Computed values

| Crystal | Space group | Case | Method | Result |
|---|---|---|---|---|
| HfNiCuAl | F4̄3m, #216 | - | r²SCAN | orbital-resolved DOS at E_F for Hf 5d (eV⁻¹ per Hf atom) 0.60; orbital-resolved DOS at E_F for Ni 3d (eV⁻¹ per Ni atom) 0.42; orbital-resolved DOS at E_F for Cu 3d (eV⁻¹ per Cu atom) 0.14; orbital-resolved DOS at E_F for Al 3p (eV⁻¹ per Al atom) 0.25 |
| Sc₃IrZn₃Ge₂ | P6̄2m, #189 | - | r²SCAN | lightness in the CIE L*a*b* color space 73; CIELAB red-green coordinate a* 10; colour coordinate b* -4; C* 11 |
| Na₂BiNpO₆ | P2₁/c, #14 | - | r2SCAN shifted to the HSE06 gap + SOC | long-wavelength index of refraction 2.42; high-frequency dielectric constant 5.85; refractive index at 589 nm 2.64; long-wavelength birefringence 0.019; birefringence Δn at 589 nm 0.123; direct absorption onset at α = 1 μm⁻¹ 1.72 eV |
| Rb6Pd3Br4Cl8 | Amm2 | - | r2SCAN+rVV10 | enthalpy of formation -1.6 eV atom⁻¹ |
| CaY₃S₄ | I4/mmm, #139 | - | r²SCAN | imaginary part of the interband dielectric function at 3 eV 0.74; imaginary part of the interband dielectric function at 5 eV 3.5 |
| Hf₅C₄N | Immm, #71 | - | r²SCAN | reflectance at a wavelength of 450 nm 36 %; reflectance at a wavelength of 550 nm 37 %; reflectance at a wavelength of 633 nm 37 %; reflectance at a wavelength of 650 nm 36 % |
| Gd₅Sn₃ | P6₃/mcm, #193 | 119Sn Mössbauer spectrum | r²SCAN | Sn isomer shift relative to CaSnO₃ or SnO₂ 1.78 mm/s; electric quadrupole splitting at the tin nucleus -0.76 mm/s; tin electric field gradient (V_zz) 9.08 ×10²¹ V/m²; quadrupole asymmetry parameter for tin 0.18 |
| VCo₅ | Cmmm, #65 | - | r²SCAN | C_abs/V of a small sphere in water (400–700 nm) 8.9 μm²/μm³; C_abs/V of a small sphere in water (700–1350 nm) 3.7 μm²/μm³ |